First-principles data

the aqueous cleavage of the Ge-Ge bond of GeH2(GeH3)-GeH3 (a cluster model of germanium) by water (helped by F⁻), 3 further explicit waters, etchant at 1 mol/L, direct path with no adduct by B3LYP-D4/C-PCM (remark: this method missed its lab check; ωB97M-V's barriers for Ge and SiGe are far above those from measured etch rates) -> Gibbs free energy increase at 25 °C between the two points that define the ωB97M-V barrier 154.3 kJ mol⁻¹
reaction of NH$_2$OH, via its O atom, with the SiO$_2$ cluster model Si(OSiH$_3$)(OH)$_2$-OSiH$_3$ that breaks the Si–O bond in aqueous solution, 3 further explicit waters, etchant at 1 mol/L, associative path by B3LYP-D4/C-PCM (remark: this method missed its lab check) -> Gibbs free energy increase at 25 °C between the two points that define the ωB97M-V barrier 92.7 kJ mol⁻¹
the aqueous cleavage of the Si-O bond of SiH(OH)2-OSiH3 (a cluster model of hydrogen silsesquioxane) by HF, 3 further explicit waters, etchant at 1 mol/L, associative path by B3LYP-D4/C-PCM (remark: this method missed its lab check) -> Gibbs free energy increase at 25 °C between the two points that define the ωB97M-V barrier 56.3 kJ mol⁻¹
aqueous cleavage of the Si-O bond of Si(CH3)-O at a corner of the cage Si4O6, whose other corners bear H (a cluster model of a low-k organosilicate) by water, 3 further explicit waters, in pure water, direct path with no adduct by B3LYP-D4/C-PCM (remark: this method missed its lab check) -> Gibbs free energy increase at 25 °C between the two points that define the ωB97M-V barrier 80.3 kJ mol⁻¹
cleavage of the Si–Ge bond by HF in water for the Si(GeH$_3$)$_2$(OH)-GeH$_3$ cluster model of SiGe, 3 further explicit waters, etchant at 1 mol/L, associative path by B3LYP-D4/C-PCM (remark: this method missed its lab check; ωB97M-V's barriers for Ge and SiGe are far above those from measured etch rates) -> Gibbs free energy increase at 25 °C between the two points that define the ωB97M-V barrier 87.3 kJ mol⁻¹
aqueous cleavage of the Ge-O bond of GeF3-OSiH3 (a cluster model of SiGe's oxide) by H2O2 (keeping its O-O bond), 3 further explicit waters, etchant at 1 mol/L, associative path by B3LYP-D4/C-PCM (remark: this method missed its lab check) -> Gibbs free energy increase at 25 °C between the two points that define the ωB97M-V barrier 46.1 kJ mol⁻¹
aqueous cleavage of the Hf-O bond of Hf(OH)3-OY(OH)2(H2O) (a cluster model of doped or mixed HfO2) by HF with H3O⁺, 3 further explicit waters, etchant at 1 mol/L, its parts already together, a path on which the metal first binds the new group by B3LYP-D4/C-PCM (remark: this method missed its lab check; the metal has fewer neighbors than in many solids, so may react far more easily than its film; the metal may hold too few waters; ωB97M-V's barriers on metals are below measured ones; forms with a further bridge, which can be much lower, were left out) -> Gibbs free energy increase at 25 °C between the two points that define the ωB97M-V barrier 40.3 kJ mol⁻¹
aqueous cleavage of the Si-H bond of Si(BH3⁻)(SiH3)(OH)-H (a cluster model of silicon with boron) by OH⁻, 3 further explicit waters, etchant at 1 mol/L, associative path by B3LYP-D4/C-PCM (remark: this method missed its lab check; continuum solvation is poor at so high a charge) -> Gibbs free energy increase at 25 °C between the two points that define the ωB97M-V barrier 96.5 kJ mol⁻¹
breaking of the Si–O bond by an aqueous F⁻ ion in a Si(NHSiH$_3$)$_2$(OH)-OSiH$_3$ cluster representing silicon oxynitride, 3 further explicit waters, etchant at 1 mol/L, associative path by B3LYP-D4/C-PCM (remark: this method missed its lab check) -> Gibbs free energy increase at 25 °C between the two points that define the ωB97M-V barrier 80.1 kJ mol⁻¹
In–O bond-breaking reaction between OH⁻ and In(OH)$_2$(H$_2$O)-OSi(OH)$_3$ (indium silicate in the cluster approximation) under aqueous conditions, 3 further explicit waters, etchant at 1 mol/L, hydrolysis by B3LYP-D4/C-PCM (remark: this method missed its lab check; the metal has fewer neighbors than in many solids, so may react far more easily than its film; the metal may hold too few waters; ωB97M-V's barriers on metals are below measured ones; forms with a further bridge, which can be much lower, were left out) -> Gibbs free energy increase at 25 °C between the two points that define the ωB97M-V barrier 19.8 kJ mol⁻¹
the aqueous oxidation of the Si-H bond of Si(GeH3)2(OH)-H (a cluster model of SiGe) by peracetic acid, 3 further explicit waters, etchant at 1 mol/L, multistep oxidation by B3LYP-D4/C-PCM (remark: this method missed its lab check) -> Gibbs free energy increase at 25 °C between the two points that define the ωB97M-V barrier 83.5 kJ mol⁻¹
the aqueous cleavage of the Si-O bond of Si(OH)3-OZr(OH)3 (a cluster model of a silicate of Zr) by water, 3 further explicit waters, in pure water, associative path by B3LYP-D4/C-PCM (remark: this method missed its lab check; the metal has fewer neighbors than in many solids, so may react far more easily than its film; the metal may hold too few waters; forms with a further bridge, which can be much lower, were left out) -> Gibbs free energy increase at 25 °C between the two points that define the ωB97M-V barrier 97.2 kJ mol⁻¹
HF-assisted hydrolysis of the Si–Ge bond in the SiGe cluster model Si(GeH$_3$)(OH)$_2$-GeH$_3$ in aqueous solution, 3 further explicit waters, etchant at 1 mol/L, direct path with no adduct by B3LYP-D4/C-PCM (remark: this method missed its lab check; ωB97M-V's barriers for Ge and SiGe are far above those from measured etch rates) -> Gibbs free energy increase at 25 °C between the two points that define the ωB97M-V barrier 92.0 kJ mol⁻¹
the aqueous cleavage of the Si-N bond of Si(CH2SiH3)(OH)2-NHSiH3 (a cluster model of SiCN) by F⁻, 3 further explicit waters, etchant at 1 mol/L, associative path by B3LYP-D4/C-PCM (remark: this method missed its lab check; ωB97M-V's Si-N barriers are far below those from measured etch rates) -> Gibbs free energy increase at 25 °C between the two points that define the ωB97M-V barrier 92.8 kJ mol⁻¹
breaking of the Si-N bond of the SiN_x model cluster SiF$_3$-NHSiH$_3$ by the H$_3$PO$_4$/H$_3$O⁺ pair in water, 3 further explicit waters, etchant at 1 mol/L, its parts already together, associative path by B3LYP-D4/C-PCM (remark: this method missed its lab check; ωB97M-V's Si-N barriers are far below those from measured etch rates) -> Gibbs free energy increase at 25 °C between the two points that define the ωB97M-V barrier 55.8 kJ mol⁻¹
the aqueous cleavage of the Si-N bond of Si(NH2)2F-NHSiH3 (a cluster model of silicon nitride) by acid hydrolysis with H3O⁺, 6 further explicit waters, etchant at 1 mol/L, associative path by B3LYP-D4/C-PCM (remark: this method missed its lab check; probably overstates the barrier, as another protonated group would leave first; ωB97M-V's Si-N barriers are far below those from measured etch rates) -> Gibbs free energy increase at 25 °C between the two points that define the ωB97M-V barrier 26.1 kJ mol⁻¹
aqueous cleavage of the Si-O bond of Si(OSi(OH)3)(OH)2-OSi(OH)3 (a cluster model of SiO2) by HF, 3 further explicit waters, etchant at 1 mol/L, associative path by B3LYP-D4/C-PCM (remark: this method missed its lab check) -> Gibbs free energy increase at 25 °C between the two points that define the ωB97M-V barrier 47.2 kJ mol⁻¹
aqueous cleavage of the Si-O bond of Si(OH)-O at a corner of the prism Si6O9, on the edge between its two triangles, whose other corners bear H (a cluster model of SiO2) by HF with H3O⁺, 3 further explicit waters, etchant at 1 mol/L, its parts already together, associative path by B3LYP-D4/C-PCM (remark: this method missed its lab check) -> Gibbs free energy increase at 25 °C between the two points that define the ωB97M-V barrier 68.0 kJ mol⁻¹
aqueous cleavage of the Si-O bond of Si(CH3)-O at a corner of the cage Si4O6, whose other corners bear H (a cluster model of a low-k organosilicate) by OH⁻, 3 further explicit waters, etchant at 1 mol/L, associative path by B3LYP-D4/C-PCM (remark: this method missed its lab check) -> Gibbs free energy increase at 25 °C between the two points that define the ωB97M-V barrier 48.5 kJ mol⁻¹
cleavage of the Si–O bond by HF in water for the Si(OSiH$_3$)(OH)$_2$-OSiH$_3$ cluster model of SiO$_2$, 2 further explicit waters, etchant at 1 mol/L, associative path by B3LYP-D4/C-PCM (remark: this method missed its lab check) -> Gibbs free energy increase at 25 °C between the two points that define the ωB97M-V barrier 77.3 kJ mol⁻¹
the aqueous cleavage of the Si-O bond of Si(CH3)2F-OSiH3 (a cluster model of a low-k organosilicate) by HF, 3 further explicit waters, etchant at 1 mol/L, associative path by B3LYP-D4/C-PCM (remark: this method missed its lab check) -> Gibbs free energy increase at 25 °C between the two points that define the ωB97M-V barrier 82.4 kJ mol⁻¹
aqueous cleavage of the In-O bond of In(OH)2(H2O)-OZn(OH)(H2O)2 (a cluster model of an oxide of In, Ga, Zn or Sn, such as IGZO or ITO) by water, 3 further explicit waters, in pure water, hydrolysis by B3LYP-D4/C-PCM (remark: this method missed its lab check; the metal has fewer neighbors than in many solids, so may react far more easily than its film; the metal may hold too few waters; ωB97M-V's barriers on metals are below measured ones; forms with a further bridge, which can be much lower, were left out) -> Gibbs free energy increase at 25 °C between the two points that define the ωB97M-V barrier 39.5 kJ mol⁻¹
Mo–O bond cleavage in MoO$_2$(OH)-OMoO$_2$OH (a cluster model of MoO$_3$) by F⁻ in aqueous solution, 3 further explicit waters, etchant at 1 mol/L, a path on which the metal first binds the new group by B3LYP-D4/C-PCM (remark: this method missed its lab check; the vibrations don't confirm a saddle; the metal has fewer neighbors than in many solids, so may react far more easily than its film; the metal may hold too few waters; ωB97M-V's barriers on metals are below measured ones; forms with a further bridge, which can be much lower, were left out) -> Gibbs free energy increase at 25 °C between the two points that define the ωB97M-V barrier 22.2 kJ mol⁻¹
the aqueous cleavage of the Sn-O bond of Sn(OH)2F-OSn(OH)3 (a cluster model of SnO2) by HF, 3 further explicit waters, etchant at 1 mol/L, a path on which the metal first binds the new group by B3LYP-D4/C-PCM (remark: this method missed its lab check; rough, as its top isn't a saddle; the metal has fewer neighbors than in many solids, so may react far more easily than its film; the metal may hold too few waters; ωB97M-V's barriers on metals are below measured ones; forms with a further bridge, which can be much lower, were left out) -> Gibbs free energy increase at 25 °C between the two points that define the ωB97M-V barrier 56.9 kJ mol⁻¹
aqueous cleavage of the Si-H bond of SiH(SiH3)2-H (a cluster model of silicon) by water (helped by ethylenediamine), 3 further explicit waters, etchant at 1 mol/L, associative path by B3LYP-D4/C-PCM (remark: this method missed its lab check) -> Gibbs free energy increase at 25 °C between the two points that define the ωB97M-V barrier 87.8 kJ mol⁻¹
H$_3$O⁺-mediated acid hydrolysis of SiCl$_3$-Cl at the silicon–chlorine bond in aqueous media, 3 further explicit waters, etchant at 1 mol/L, associative path by B3LYP-D4/C-PCM (remark: this method missed its lab check; probably too high, as the hydronium must stay beside the bond) -> Gibbs free energy increase at 25 °C between the two points that define the ωB97M-V barrier 88.0 kJ mol⁻¹
HF-induced Si–Si bond scission in the silicon model cluster Si(OH)$_2$F–SiH$_3$ in the aqueous phase, 3 further explicit waters, etchant at 1 mol/L, associative path by B3LYP-D4/C-PCM (remark: this method missed its lab check) -> Gibbs free energy increase at 25 °C between the two points that define the ωB97M-V barrier 102.0 kJ mol⁻¹
the aqueous cleavage of the Si-N bond of Si(NHSiH3)2(NH2)-NH2 (a cluster model of silicon nitride) by HF2⁻, 3 further explicit waters, etchant at 1 mol/L, associative path by B3LYP-D4/C-PCM (remark: this method missed its lab check; ωB97M-V's Si-N barriers are far below those from measured etch rates) -> Gibbs free energy increase at 25 °C between the two points that define the ωB97M-V barrier 38.3 kJ mol⁻¹
aqueous cleavage of the Hf-O bond of Hf(OH)3-OZr(OH)3 (a cluster model of doped or mixed HfO2) by H3PO4, 3 further explicit waters, etchant at 1 mol/L, a path on which the metal first binds the new group by B3LYP-D4/C-PCM (remark: this method missed its lab check; rough, as its top isn't a saddle; B3LYP-D4 and ωB97M-V disagree, so the saddle may be misplaced; the metal has fewer neighbors than in many solids, so may react far more easily than its film; the metal may hold too few waters; ωB97M-V's barriers on metals are below measured ones; forms with a further bridge, which can be much lower, were left out) -> Gibbs free energy increase at 25 °C between the two points that define the ωB97M-V barrier 60.1 kJ mol⁻¹
the aqueous cleavage of the Si-N bond of Si(NH2)3-NHSiH3 (a cluster model of silicon nitride) by F⁻, 3 further explicit waters, etchant at 1 mol/L, associative path by B3LYP-D4/C-PCM (remark: this method missed its lab check; ωB97M-V's Si-N barriers are far below those from measured etch rates) -> Gibbs free energy increase at 25 °C between the two points that define the ωB97M-V barrier 99.0 kJ mol⁻¹
H$_3$PO$_4$-assisted hydrolysis of the Si–O bond in the SiO$_2$ cluster model Si(OSiH$_3$)$_2$F-OSiH$_3$ in aqueous solution, 3 further explicit waters, etchant at 1 mol/L, associative path by B3LYP-D4/C-PCM (remark: this method missed its lab check) -> Gibbs free energy increase at 25 °C between the two points that define the ωB97M-V barrier 64.7 kJ mol⁻¹
OH⁻-induced splitting of Si(OH)$_3$-OSiH$_3$ (SiO$_2$ model cluster) at its Si–O bond under aqueous conditions, 1 further explicit water, etchant at 1 mol/L, associative path by B3LYP-D4/C-PCM (remark: this method missed its lab check; with so few waters the separated reactants lie too high, so the etchant seems too reactive) -> Gibbs free energy increase at 25 °C between the two points that define the ωB97M-V barrier 61.8 kJ mol⁻¹